Simulation summary

With DFT (PBEsol), we obtain for BaZrAl$_8$ (C2/m, monoclinic) (+3.6% uniaxial strain along [010]) a density of electronic states g(E) within roughly 0.2 eV on either side of the Fermi level of 0.392 states/eV per atom and a uniaxial stress (tension positive) of 1.985 GPa.